DFT results

Crystal; Space group; Theory; Remark; Energy of mixing from Ru2Ni3Al5 and Ru2Ni3Si5 in the Cmmm structure [meV/atom]
Al2Ni3Ru2Si3; Amm2, No. 38; vdW-DF3-opt2; doubtful: the cell and its end members may not have kept one structure; -55.51